Computed values

According to PBEsol, Fe2NiGa in F-43m has a lowest optical phonon at the zone centre (negative if imaginary) of 214.2 cm⁻¹.

According to LDA, CoGaGe in P4/nmm (remark: doubtful) has a lowest optical phonon at the zone centre (negative if imaginary) of 111.8 cm⁻¹.

According to PBEsol, CaZnIn₄ in Cmcm has a lowest optical phonon at the zone centre (negative if imaginary) of 31.62 cm⁻¹.

At the PBEsol level, V₅Mo₄ in I4/mmm shows a lowest optical phonon at the zone centre (negative if imaginary) of 136.5 cm⁻¹.

At the PBEsol level, Mg₃MoN₃ in Cmcm shows a lowest optical phonon at the zone centre (negative if imaginary) of 124.0 cm⁻¹.

At the MACE-MPA-0 (machine-learned potential) level, ordered InP₀.₅Sb₀.₅ in Amm2 (remark: doubtful) shows a lowest optical phonon at the zone centre (negative if imaginary) of -28.51 cm⁻¹.

According to SevenNet-0 (machine-learned potential), BaRhPdBi2 in P21/m has a lowest optical phonon at the zone centre (negative if imaginary) of 27.78 cm⁻¹.

At the PET-OMat-S (machine-learned potential) level, Ta₅Nb₄Pt in P4/mmm shows a lowest optical phonon at the zone centre (negative if imaginary) of 32.13 cm⁻¹.

According to PET-MAD-S 1.6 (machine-learned potential), In2GaPSb2 in I-4m2 has a lowest optical phonon at the zone centre (negative if imaginary) of 50.54 cm⁻¹.

According to PET-OMat-S (machine-learned potential), K₂MnH₆ in Fm3̄m has a lowest optical phonon at the zone centre (negative if imaginary) of 106.0 cm⁻¹.

According to PET-OMat-S (machine-learned potential), Co2Pt2Cu3 in C2/m has a lowest optical phonon at the zone centre (negative if imaginary) of 92.78 cm⁻¹.

At the SevenNet-l3i5 (machine-learned potential) level, FeBi₂F₈ in C2/m shows a lowest optical phonon at the zone centre (negative if imaginary) of 66.38 cm⁻¹.